crystal; space group; method; remark; energy of mixing from WSi2 and WGe2 in the Cmcm structure [meV/atom]
W2SiGe3; Amm2, No. 38; LAK; doubtful: it includes the strain energy of another functional's geometry; 27.21
W2Si3Ge; Amm2, No. 38; RPA@r²SCAN; doubtful: the cell and its end members may not have kept one structure; 18.16